HfScAu8Zn2 in P-1
functional: r2SCAN
mean bond length at the Sc site for 10-fold coordination: 2.885 Å